Q: What does GGA-PBEsol give for Pca21 ZrO2 with N replacing 1.56% of the anions and Cl replacing 1.56% of the anions (zero external stress, Zr32O62NCl periodic cell, one domain, index 1 for the long axis and 3 for the polar axis, pointing along P relative to fluorite) (remark: not checked against measurements)?
A: The piezoelectric constant e33 is -1.54 C/m², the piezoelectric constant e31 is -1.61 C/m², the piezoelectric constant e32 is -1.82 C/m², the piezoelectric constant e15 is -0.28 C/m² and the piezoelectric constant e24 is 0.74 C/m².

Q: What does r2SCAN+rVV10 give for polar o-Hf0.5Zr0.5O2 co-doped on the cation sublattice with La (9.38%) and V (9.38%) (zero stress, single Hf13Zr13La3V3O64 SQS, single domain, axis 1 ∥ long axis, axis 3 ∥ P (fluorite reference)) (remark: not checked against measurements; the polar phase is strongly distorted; functionals disagree widely)?
A: The piezoelectric constant e33 is -2.05 C/m².

Task: estimate the DFT-LDA result for vacancy-compensated Sr-doped Pca2₁ Hf0.5Zr0.5O2, Sr on 6.25% of cation sites and vacancies on 3.12% of O sites (ε_biax = +2%, (001) film, one Hf15Zr15Sr2O62 SQS, monodomain, axes: 1 long, 3 along P (P = 0 in fluorite)) (remark: not checked against measurements).
Answer: piezoelectric constant e33 -2.00 C/m², piezoelectric constant e31 -1.78 C/m², piezoelectric constant e32 -1.85 C/m², piezoelectric constant e15 -0.42 C/m² and piezoelectric constant e24 0.45 C/m²

Task: estimate the GGA-PBEsol result for polar o-ZrO2 co-doped on the cation sublattice with Ca (3.12%) and W (3.12%) (zero stress, single Zr30CaWO64 SQS, single domain, axis 1 ∥ long axis, axis 3 ∥ P (fluorite reference)) (remark: not checked against measurements).
Answer: piezoelectric constant e33 -1.61 C/m², piezoelectric constant e31 -1.91 C/m², piezoelectric constant e32 -1.82 C/m², piezoelectric constant e15 -0.28 C/m² and piezoelectric constant e24 0.78 C/m²

Task: estimate the GGA-PBEsol result for vacancy-compensated K-doped Pca2₁ HfO2, K on 6.25% of cation sites and vacancies on 4.69% of O sites (zero stress, single Hf30K2O61 SQS, single domain, axis 1 ∥ long axis, axis 3 ∥ P (fluorite reference)) (remark: not checked against measurements; the polar phase is strongly distorted).
Answer: piezoelectric constant e33 -1.25 C/m², piezoelectric constant e31 -1.02 C/m², piezoelectric constant e32 -1.29 C/m², piezoelectric constant e15 -0.08 C/m² and piezoelectric constant e24 0.48 C/m²